[r²SCAN] AlSiCN (space group Pca21): bulk modulus = 218 GPa
[r²SCAN] Ni7In2GaN2 (001) (space group Amm2, No. 38), non-spin-polarized: surface energy per unit area = 1.0 J/m2